DFT results

Li2PtSb in F-43m, #216 / DFT (PBE) / heat of formation: -0.68 eV per atom
tetragonal perovskite lead titanate, N substitutional on O (1-fold site), dopant: N, 5.56% / DFT (PBE) / cell length a: 3.830 Å / lattice constant c: 4.760 Å / average nearest-neighbor distance at the doped site: 1.824 Å / ΔV_atom/V_atom: -0.852 %
ordered Ga0.75Al0.25N in P3m1, #156, Mg substitutional on Al, 1-in-4 replacement / PET-OMat-S (machine-learned potential) / substitution energy E_sub: 2.31 eV
Pt6GeGa2 in P-6 / DFT-LDA (remark: doubtful: it includes the strain energy of another functional's geometry) / heat of formation: -0.41 eV per atom